DFT results

rev-vdW-DF2 gives CH$_{3}$C(O)$_{2}$CHC(CH$_{3}$)O on the (211) surface of iridium a nearest surface Ir distance from adsorbate C of 2.12 Å, a nearest surface Ir distance from adsorbate O of 1.95 Å, a length of the longest C-C bond within the adsorbed species of 1.54 Å and a maximum C–O bond distance in the adsorbate of 1.43 Å.